compound, space group, functional, calculated E_g [eV]
C₃₀H₂₄N₄, P1̄, r2SCAN+rVV10, 0.45
ordered Rb₀.₅Li₀.₅BiMo₂O₈, C2/c, DFT-HSE06, 3.96